DFT results

crystal; symmetry; theory; formation energy [eV/atom]; lab value
trigonal SrAs₂O₆; P3̄1m; r2SCAN meta-GGA; -1.93; -
rhombohedral (S₈)₃(AsI₃); R3m; r2SCAN meta-GGA; -0.03; -
monoclinic calcium monoaluminate; C2; r2SCAN meta-GGA; -3.30; CaAl2O4 (P21/c): formation enthalpy -2326.3 kJ/mol, or -3.4444 eV/atom (298.15 K)
Ti4MoCo; Amm2; r2SCAN meta-GGA; -0.14; -
Mg2ZnO3; P-3m1; r2SCANh; -2.52; -
monoclinic Cu₂CdSnTe₃S; Cm; HSE06+D3; -0.30; -
orthorhombic LiPr₄Sn₈; Pmm2; r2SCAN meta-GGA; -0.69; -
hexagonal TmMn₆Ga₂Sn₄; P6/mmm; r2SCAN meta-GGA; -0.23; -
cubic Cr₂₃C₆; Fm3̄m; r2SCAN meta-GGA; 0.09; formation enthalpy -87.2 kcal/mol (298 K)
tetragonal TaNiPt₂; I4/mmm; r2SCAN meta-GGA; -0.69; -
orthorhombic BaPd₂Sn; Pmmn; r2SCAN meta-GGA; -0.76; -
rhombohedral Pb₄SeS₃; R3̄m; r2SCAN meta-GGA; -0.66; -